1. hexagonal Sr5Al5Si (P-6m2), (0001) slab: r2SCAN surface energy per unit area 0.59 J m⁻²
2. tetragonal HfNi2Si3 (I4/mmm): r2SCAN enthalpy of formation -0.66 eV per atom